Simulation summary

Within PBEsol (partly with r²SCAN force constants) + T-matrix and Boltzmann transport, Ta_{In} in ZnInGaO4 (space group R3m) (single-mode RTA at T = 300 K, ordered approximant, net defect charge +2 e, 1×10²⁶ defects/m³, e-ph scattering omitted) (remark: the same calculation in r2SCAN missed its lab check on dopants that give free carriers; the defect's scattering is probably a little low; the real, disordered material conducts heat much less well) is found to have a phonon MFP Λ at κ_cum/κL = 50% of 230 nm.